Within HSE06 ΔSCF on r²SCAN+rVV10 geometries, a C atom (bonded to 3 H and C; one of 3 alike) of intact adsorbed AlEt3 on (0001)-oriented 4H-SiC with a single OH attached to every outermost silicon atom (areal coverage of 1.02 per square nanometer) (remark: not checked against measurements; an idealized termination) is found to have a carbon 1s core-electron binding energy shift (ΔCEBE) relative to the C site bonded to 3 H and one C in gaseous Al(C2H5)3 of -1.66 eV.
A C atom (bonded to 2 H, C and Al) of intact adsorbed AlEt3 on bare Ru(0001) (coverage 0.99 per nm²) was studied in PBEsol ΔSCF on r²SCAN+rVV10 geometries (remark: not checked against measurements; partly dissociated, with a bond stretched by over 18%), where its core-level C 1s binding-energy shift (relative to C bonded to 2 H, C and Al in gaseous AlEt3, after adding the adsorbate-free surface's work function) equals -0.76 eV.